Within PBEsol, Mg2Al3GaO8 (Cm) is found to have a Hill shear modulus of 113.5 GPa, a VRH-averaged elastic modulus E of 286.7 GPa, a maximum zone-centre phonon frequency ω_max of the modelled cell of 770.2 1/cm, an E_mix (ref. MgAl2O4 and MgGa2O4, both Cmcm) of 5.160 meV/atom, a ν_VRH of 0.263 and a vL (polycrystal) of 8.944 km s⁻¹. Within LDA (VWN), Ta2W2Al (I4/mmm) is found to have a DOS within ~0.2 eV of EF of 0.784 states/eV per atom. IrAlS (Pmn2_1) was studied in AM05, where its V/N equals 16 Å^3/atom. Within PBEsol, A15 Fe (Pm-3n) (-1.2% biaxial strain in the (001) plane) is found to have a DOS within ~0.2 eV of EF of 1.233 states/eV per atom, a spin polarization ratio near the Fermi energy of 60.21 %, a max. atomic spin moment ms of 2.109 μ_B, an E_strain of 5.200 meV/atom and a mean biaxial stress (tension positive) of -6.392 GPa. In experiments on unstrained Fe (γ (fcc)), the ordered moment is 0.7 μB (for Fe, precipitates in fcc copper, 1.5-4.6 K, neutron diffraction). Within r2SCAN, SrCaNCl (R-3m) is found to have a lowest q = 0 optical phonon frequency ν_opt (minus sign if imaginary) of 54.56 1/cm. Within r2SCAN, Zr2TiSn (P4/mmm) (remark: doubtful: the cell and its end members may not have kept one structure) is found to have an E_mix (ref. Ti3Sn and Zr3Sn, both Pm-3m) of 20.41 meV/atom. Sn2Ge3S2Se3 (R3m) was studied in r2SCAN (remark: doubtful), where its c equals 54.56 Å and its maximum first-shell bond length around tin equals 3.396 Å. BaAu5 (F-43m) was studied in HSE12s, where its DOS within ~0.2 eV of EF equals 0.427 states/eV per atom. CuSbS (C2/m) (P = 3 GPa) was studied in AM05 (remark: without LO-TO splitting), where its maximum zone-center phonon frequency (no LO-TO splitting) equals 267 1/cm. CdZn4S4Te (R3m) was studied in PET-MAD-S 1.6 (machine-learned potential), where its ΔHf equals -0.8 eV per atom. FrK3Br4 (Cmmm) was studied in PBEsol, where its low-frequency dielectric constant equals 6. Within PBEsol, Cd3Zn2Se4Te (Cm) (P = 6 GPa) is found to have a lowest q = 0 optical phonon frequency ν_opt (minus sign if imaginary) of 23.37 1/cm. HgBe3S3Se (R3m) ([11-20] axis strained uniaxially by -2%) was studied in r2SCAN, where its V/N equals 17 Å^3/atom. BaPt2In2 (I4/mmm) was studied in r2SCAN, where its electron-phonon resistivity at 300 K equals 19 uOhm cm. AlCuZn2 (P63/mmc) was studied in HSE06 (remark: doubtful: it includes the strain energy of another functional's geometry), where its ΔHf equals 0.1 eV per atom. SrPtGe3 (I4mm) (fixed SrNiGe3 cell) was studied in PET-OMat-S (machine-learned potential) (remark: without LO-TO splitting), where its maximum zone-center phonon frequency (no LO-TO splitting) equals 245 1/cm. MgSnAsSb (R3m) was studied in PBEsol, where its Hill shear modulus equals 16.01 GPa, its VRH-averaged elastic modulus E equals 42.31 GPa, its elastic stiffness constant C11 equals 77.59 GPa, its elastic stiffness constant C12 equals 35.97 GPa, its elastic stiffness constant C13 equals 19.23 GPa and its elastic stiffness constant C33 equals 59.18 GPa. Within HSE06, LaZr5Al4 (P4/mmm) (remark: doubtful: it includes the strain energy of another functional's geometry) is found to have a ΔHf of -0.3 eV per atom. HfSeTe (P3m1) was studied in r2SCAN+D3(BJ), where its length of lattice vector a equals 3.854 Å, its c equals 19.55 Å, its density equals 7.625 g/cc, its mean distance to the closest neighbouring atom equals 2.762 Å, its shortest center-to-vertex distance in the Te coordination polyhedron equals 2.858 Å and its maximum first-shell bond length around tellurium equals 2.880 Å. Within r2SCAN, RbKF2 (R-3m) is found to have a calculated Eg (direct) of 6.646 eV. Within PBEsol, AuCu (Pmma) is found to have a DOS within ~0.4 eV of EF of 0.318 states/eV per atom, a direction-averaged Drude plasma frequency of 8.430 eV and a (ρλ)_avg over directions of 7.847 10⁻¹⁶ Ω m². SnGe3C8 (P3m1) was studied in PBEsol, where its ΔHf equals 1.0 eV per atom. Within WC, CsTe (Pbam) (remark: doubtful: it includes the strain energy of another functional's geometry) is found to have a ΔHf of -0.9 eV per atom. Within PET-OMAD-S (machine-learned potential), Sc3In2GaN6 (P2/m) is found to have a V/N of 11 Å^3/atom.